DD-RSH-CAM run on MgMo3S4 [P-1], hydrogen at an interstitial site (H_{i}) finished: transition level ε(-1/+1) measured from the VBM = 1.55 eV, transition level ε(-1/+1) measured down from the CBM = 0.32 eV
r2SCAN with HSE06 band edges run on pentabismuth heptaoxide nitrate [P21/c], tin on the bismuth site (SnBi), site 4e at 0.3 0.56 0.41 finished: transition level ε(-1/+1) measured from the VBM = 1.91 eV, transition level ε(-1/+1) measured down from the CBM = 2.00 eV
r2SCAN with HSE06 band edges run on Mg3Al2Si3O12 [Ia-3d], hydrogen at an interstitial site (H_{i}) finished: transition level ε(-1/+1) measured from the VBM = 4.85 eV, transition level ε(-1/+1) measured down from the CBM = 2.21 eV
HSE run on SnSiSe3 [P21/c], F on Se's site, site 4e at 0.51 0.72 0.81 finished: transition level ε(-1/+1) measured from the VBM = 1.19 eV, transition level ε(-1/+1) measured down from the CBM = 1.02 eV